When the first transition state in the aqueous cleavage of the Si-As bond of Si(OH)3-AsH2 (a cluster model of arsenic-doped silicon) by F⁻ (3 further explicit waters, etchant at 1 mol/L, associative path; at this point: Si-F forms) is calculated with B3LYP-D4/C-PCM, the Si-As distance (bond to the leaving group) is 2.380 Å, the magnitude of the imaginary frequency is 135 cm-1, the Si-F distance (forming bond) is 2.209 Å and the angle between the forming bond and the bond to the leaving group is 80 degrees.